{"formula": "zincblende InP", "sg": "F4̄3m, No. 216", "case": "vacancy on the P sublattice, charge state +3, free-carrier scattering neglected, defect concentration 1 × 10²⁰ cm⁻³", "xc": "PBEsol (partly with r2SCAN force constants) + T-matrix and Boltzmann transport", "remark": "the same calculation in r2SCAN missed its lab check on dopants that give free carriers; the defect's scattering is probably a little low; a lower structure may have been missed; this charge state may not be the stable one", "lattice thermal conductivity at room temperature with a boundary scattering length of 20 nm [W/(m·K)]": 2.87, "lattice thermal conductivity at room temperature with a boundary scattering length of 100 nm [W/(m·K)]": 4.98, "lattice thermal conductivity at room temperature with a boundary scattering length of 1000 nm [W/(m·K)]": 7.72}
{"formula": "wurtzite Al0.67Sc0.33N with In on 4.17% of the cation sites", "case": "stress-free, one quasi-random Al30Sc16In2N48 cell", "xc": "r2SCAN+rVV10", "Bader charge of Al (average) [e]": 2.49, "Bader charge of Sc (average) [e]": 1.88, "Bader charge of In (average) [e]": 1.52, "Bader charge of N (average) [e]": -2.25}
{"formula": "reaction 31 Ni(CH2CHCH2)Cp(g) + 6 Si2Cl6(g) + 18 H2(g) → Ni31Si12(s) + 31 CpH(g) + 31 CH2CCH2(g) + 36 HCl(g)", "xc": "ωB97M(2) with measured sublimation enthalpies and rev-vdW-DF2's formation energy of the solid", "remark": "the same calculation in ωB97M-V missed its lab check", "reaction enthalpy at 298 K [eV]": 74.22}
{"formula": "hexagonal La2O3", "sg": "P-3m1", "case": "vacancy of La, charge -2, spin 1/2, about Cs symmetry, nucleus: O with 4 La at 2.36 to 2.53 Å, 2.98 Å from the atom with the most spin", "xc": "DFT-HSE06", "remark": "this charge is never the stable one; the state is in doubt", "¹⁷O isotropic hyperfine coupling constant [MHz]": -3.79, "¹⁷O dipolar hyperfine coupling T (A∥ = a_iso + 2T) [MHz]": -4.90, "¹⁷O quadrupole coupling constant [MHz]": -1.12, "quadrupolar asymmetry parameter η_Q": 0.32, "Voronoi spin population of the atom [electrons]": 0.027, "s-projected spin magnetization within the atom's PAW sphere [electrons]": 0.001}
{"formula": "N on O's site in amorphous In-Ga oxide (In:Ga = 2:1)", "case": "at an O site originally bonded to Ga at 1.83 Å, In at 2.11 Å, In at 2.19 Å", "xc": "DFT-r2SCAN", "remark": "a learned potential made the glass; not checked against measurements, and a related check on crystals missed; the RPA puts such levels lower in energy; one site in one model", "(+/-) transition level below the conduction band [eV]": 0.48}
{"formula": "gas-phase dissociative ionization e⁻ + n-C3F7OCF=CF2 → CF2OCFCF2⁺ + C2F5 + 2 e⁻", "case": "parent molecule: perfluoro(propyl vinyl ether)", "xc": "B2GP-PLYP-D3(BJ)//ωB97X-D3(BJ)", "remark": "this method's mean absolute error is over its lab check's limit", "thermochemical threshold E_th(0 K) [eV]": 11.77}
{"formula": "a-In–Ga–Zn–O with cation ratio In:Ga:Zn = 1:1:4", "case": "Zn atom (bonded to 4 O at 1.92 to 2.03 Å), quenched structure 3, no defects", "xc": "DFT-r2SCAN", "remark": "such values missed their lab check; a learned potential made the glass", "C_Q (e²qQ/h) of ⁶⁷Zn [MHz]": -18.2, "η_Q": 0.34}
{"formula": "Si-for-Ti substitution in amorphous Ti₃₅Al₁₅N₅₀", "case": "averaged over the different sites", "xc": "PBEsol on r2SCAN geometries", "remark": "not checked against measurements; a learned potential made the glass", "E_f of the substitutional defect relative to bulk Si and bulk Ti [eV]": 2.25}
{"formula": "amorphous Ga2O3", "case": "Ga atom (bonded to 6 O; to 5 O without the defect; 3.87 Å from the defect) at an O vacancy holding two H (charge +2; as one H on metal and a hydroxyl; the missing O was bonded to 3 Ga; nearest metals Ga at 1.8 Å, Ga at 1.9 Å, Ga at 2.2 Å, Ga at 2.8 Å and Ga at 2.9 Å)", "xc": "DFT-r2SCAN", "remark": "such values missed their lab check; a learned potential made the glass", "⁷¹Ga QCC (C_Q) [MHz]": 23.2, "η_Q": 0.57}
{"formula": "AlN", "sg": "P6₃mc, No. 186", "case": "WZ, (112̄2)[112̄3̄] shear loading, other σ_ij = 0", "xc": "HSE06 on r2SCAN geometries", "remark": "the same calculation in r2SCAN missed its lab check", "theoretical shear strength estimated at the r2SCAN peak-stress strain [GPa]": 13.7}
{"formula": "amorphous InGaZnO4", "case": "Zn atom (bonded to 5 O; 3.42 Å from the defect) at an O vacancy (charge 0; the missing O was bonded to 1 In and 2 Zn; nearest metals Zn at 1.9 Å, In at 1.9 Å, Zn at 2.3 Å, Ga at 2.8 Å and Ga at 3.0 Å)", "xc": "DFT-r2SCAN", "remark": "such values missed their lab check; a learned potential made the glass; the sign means little, as η is near 1", "C_Q (e²qQ/h) of ⁶⁷Zn [MHz]": 24.2, "η_Q": 0.99}
{"formula": "amorphous SiO₂ surface with an OH density of 4.1 nm⁻²", "case": "reaction O-H* + BuCHCH2 → O-(BuCHCH2·H)* (BuCHCH2 = 1-hexene), A = 1.45 nm², P = 10 Pa", "xc": "transition-state theory on optB88-vdW//r2SCAN+rVV10", "remark": "r2SCAN+rVV10 missed its lab check on sticking probabilities; a higher saddle may lie on the way; an unconfirmed saddle; an upper limit; from a constrained structure, not a true saddle; one patch of a glass that a learned potential made; the slab has a lower form", "Arrhenius activation energy of the reaction from the adsorbed state at 250 °C [eV]": 1.40, "log10(k/s⁻¹) from the adsorbed state at 250 °C": -0.9, "log10 of the rate constant of the reverse reaction in s⁻¹ at 250 °C": -2.6, "log10(forward TOF / s⁻¹) at 250 °C, without the back reaction": -5.5}
{"formula": "WC-type TaN", "case": "migration of the Ga_Ta–V_Ta pair, path: the lowest for long-range travel within one plane", "xc": "DFT-PBEsol", "remark": "a rival form or path lies close; not checked against measurements", "lowest principal value of the elastic dipole difference, saddle point minus orientation-averaged ground state (positive = expansive) [eV]": 3.1, "second-largest eigenvalue of the migration dipole tensor P_sad − ⟨P_gs⟩, ground state averaged over its orientations, positive sign for dilation [eV]": 11.1, "highest principal value of the activation elastic dipole tensor (saddle point minus orientation-averaged ground state, positive for expansion) [eV]": 11.7}
{"formula": "thermal ALD of CoSi on the cobalt/silicon-terminated (100) face of CoSi with Co(acac)2 in the first half-cycle and Si₂H₆ in the second", "case": "doses: 10 Pa for 2 s then 100 Pa for 10 s, with 5 s purges, acac: acetylacetonate", "xc": "a mean-field microkinetic model on r2SCAN+rVV10//rev-vdW-DF2 (worse than guessing on published processes)", "remark": "this model missed its lab check; growth from the precursor alone may be false; the model has no sink for the precursor's carbon, so any that stays limits growth; the precursor may be bound too weakly, as this method favours another spin; the slab's lower magnetic state isn't used; no growth of CoSi, with solid SiO2 favoured; that may be false, as this functional puts deposition too far uphill", "net growth per cycle of cobalt at a deposition temperature of 400 °C [atoms/nm²]": 0.00, "net growth per cycle of silicon at a deposition temperature of 400 °C [atoms/nm²]": 0.00}
{"formula": "β-Si₃N₄", "sg": "P6₃/m, No. 176", "case": "Cᵢ defect, charge +4, atom: N with 1 C at 1.33 Å and 2 Si at 1.77 Å, 1.3 Å from the defect", "xc": "HSE06 ΔSCF on r2SCAN geometries", "remark": "such values missed their lab check", "N 1s BE shift referenced to the same crystallographic site in the pristine host [eV]": 4.33, "ΔE_B(N 1s) relative to the perfect-crystal N site average [eV]": 4.43}
{"formula": "CH3NCH2 adsorbed on Cu(111)", "xc": "rev-vdW-DF2", "shortest adsorbate-to-substrate N–Cu bond distance [angstrom]": 2.07, "length of the C–H bond in the adsorbed state [angstrom]": 1.10, "maximum C-N bond length within the adsorbate [angstrom]": 1.46}
{"formula": "GaAl₃P₄", "sg": "P4̄3m, No. 215", "case": "Bi_P defect, atomically ordered alloy", "xc": "G₀W₀@r2SCAN + r2SCAN relaxation energies", "remark": "spin-orbit coupling matters here, and is left out; not converged with the cell's size; not checked against measurements", "(+/0) donor level above the valence band [eV]": 0.24}
{"formula": "AlH2F adsorbed on W(110)", "xc": "optB88-vdW//rev-vdW-DF2", "remark": "the same calculation in rev-vdW-DF2 missed its lab check; some starts fell apart, so it may be short-lived", "adsorption energy ΔE_ads (exothermic negative) [eV]": -3.17, "ΔE_f (vs. Al(s), HF(g), H₂(g)) [eV]": -3.84}
{"formula": "gaseous BF(NH2)", "case": "name: amidofluoroboron", "xc": "ωB97X-D3(BJ)", "B–F interatomic distance [angstrom]": 1.332, "B–N interatomic distance [angstrom]": 1.391, "fluorine–boron–nitrogen angle [deg]": 122}
{"formula": "adsorbed O atom on the Nb(110) surface", "case": "1.6 O/nm², most stable site", "xc": "BEEF-vdW on rescaled rev-vdW-DF2 geometries", "remark": "the same calculation in rev-vdW-DF2 missed its lab check on pure metals", "adsorption energy E_ad of oxygen with μ_O = E(H₂O) − E(H₂) (gas-phase molecules, E_ad < 0 exothermic) [eV]": -2.37}
{"formula": "gaseous LaCl2(NEtMe)", "case": "name: dichloro(ethylmethylamido)lanthanum", "xc": "ωB97M-V without VV10//ωB97X-D3(BJ)", "μ [D]": 3.96}
{"formula": "diamond cubic Si", "case": "Cl_Si defect, total spin moment of 0 μB in the +1 charge state and 1 μB in the 0 charge state", "xc": "DFT-r2SCAN", "remark": "the spin is unsure; may be a broken-symmetry spin state; such energies were too low in their lab check", "E_em for electron capture at q = +1 (vertical, if radiative) [eV]": 0.22, "vertical photoionization energy for electron emission from charge state 0 [eV]": 0.42, "vertical emission energy for radiative capture of a hole by the defect in charge state 0 [eV]": 0.36, "vertical photoionization energy for hole emission from charge state +1 [eV]": 0.56}
{"formula": "gaseous cyclo[C(CCH2)CHCHCHCH]", "xc": "PBE0-D3(BJ)", "dipole moment μ [D]": 1.07, "energy of the highest occupied molecular orbital (HOMO) [eV]": -6.38, "calculated HOMO–LUMO separation [eV]": 4.61, "vibrational energy at 0 K [kJ mol⁻¹]": 269.4, "absolute entropy at 298 K and standard pressure [J/(mol K)]": 316}
{"formula": "vacuum-separated Hf₀.₅Zr₀.₅O₂ (112) slab containing 8 cation planes and constructed from the tetragonal structure (space group P42/nmc)", "case": "+3% equibiaxial strain, adsorbate-free, plane-by-plane Hf/Zr alternation, hkl relative to a 3.6 × 3.6 × 5.2 Å cell", "xc": "LDA on r2SCAN+rVV10 geometries", "remark": "not checked against measurements; it may have no barrier to the lower form; only metastable", "surface energy per unit area (mean of both faces, relative to the equally strained crystal) [J/m^2]": 1.76, "energy relative to the unstrained bulk monoclinic (P21/c) phase [meV per cation]": 694.9, "absolute vacuum-level difference between the two surfaces [eV]": 0.00}
{"formula": "a-In–Ga–Zn–O with cation ratio In:Ga:Zn = 4:1:1", "case": "In atom (bonded to 5 O; 3.50 Å from the defect) at an O vacancy holding one H (charge +1; as H on metal; the missing O was bonded to 4 In; nearest metals In at 2.0 Å, In at 2.1 Å, In at 2.2 Å, In at 2.8 Å and In at 3.7 Å)", "xc": "HSE06 on r2SCAN geometries", "remark": "such values missed their lab check, which had only other elements; a learned potential made the glass", "¹¹⁵In quadrupolar coupling constant C_Q [MHz]": 166}
{"formula": "AlF overlayer on CoAl(110) with both Al and Co exposed", "case": "0.91 nm² surface supercell", "xc": "rev-vdW-DF2", "remark": "the surface itself rearranges", "surface work function at 15.4 adsorbates/nm² [eV]": 4.67}
{"formula": "monoclinic HfO2", "sg": "P21/c", "case": "Pd on Hf's site, net spin 1 μB at charge +1 and 0 μB at charge 0", "xc": "DD-r2SCAN", "generalised configuration coordinate offset ΔQ between the +1 and 0 charge states [amu^½ Å]": 3.23, "largest atomic displacement between the +1 and 0 charge states [angstrom]": 0.17}
{"formula": "MoSi₂", "case": "[11̄1] step on the (110) surface, C11b structure, unreconstructed, one layer high, from the vicinal (3 2 -1) surface with terraces 9.8 Å wide, lowest-energy edge termination in PBEsol at midway chemical potentials, whose least coordinated atom is Si with 5 neighbours, stoichiometric", "xc": "DFT-PBEsol", "step relaxation energy per period (unrelaxed minus relaxed) [meV]": 104, "number of missing neighbors within 3.13 Å per step period, in excess of those of the terraces": 4, "period along the step edge [angstrom]": 4.52, "height difference between adjacent terraces [angstrom]": 2.26}
{"formula": "reactant complex of the gas-phase reaction Si(OCH3)3(CH2CH2CH3) + Si(O)(OSiH3)2 → Si(OCH3)(OSiH3)2(OSi(OCH3)2(CH2CH2CH3))", "case": "singlet; second reactant: a molecular model of a silanone, which is an Si=O; surface modeled: silica", "xc": "r2SCAN-D4//ωB97X-D3(BJ)", "remark": "not checked against measurements", "relative enthalpy ΔH at 298 K (isolated reactants taken as zero) [kJ mol⁻¹]": -141.7}
{"formula": "Co occupying Ni sites at a symmetric tilt boundary in CsCl-type NiAl (Σ = 5, boundary plane (310), tilt axis [001])", "case": "solute coverage 3.86 atoms/nm²", "xc": "PBEsol + Landauer transport", "remark": "the same calculation in r2SCAN missed its lab check on pure metals' clean boundaries; the solute hardly binds there; the solute's site lies off the boundary plane; what a magnetic solute adds depends strongly on the functional; the functionals differ on the solute's moment; may not be converged; its magnetic state is unsure", "RA_↑ [fΩ m²]": 1.28, "RA of the spin-down channel alone [fΩ m²]": 1.45}
{"formula": "polar Pca2₁ Hf₀.₅Zr₀.₅O₂ containing La on 6.25% of cation sites together with compensating O-site vacancies on 1.56% of O sites", "case": "biaxially strained (0%) (001) film, single Hf₁₅Zr₁₅La₂O₆₃ SQS, coherent polarization reversal through the tetragonal structure", "xc": "HSE06 on r2SCAN+rVV10 geometries", "remark": "not checked against measurements; the tetragonal structure is distorted", "polarization switching barrier [meV per formula unit]": 51.1}
{"formula": "RhSi", "sg": "P2₁3, No. 198", "case": "Rhᵢ defect", "xc": "RPBE + transition-state theory with r2SCAN vibrations", "remark": "the same calculation in r2SCAN missed its lab check on diffusion in compounds", "lg D of the migrating defect, D in cm² s⁻¹, 300 °C": -10.8}